{"compound": "Nb4VSe8", "space_group": "P63/mmc", "system": "at 8 GPa", "method": "DFT (PBEsol)", "volume [Å³/atom]": 18.2}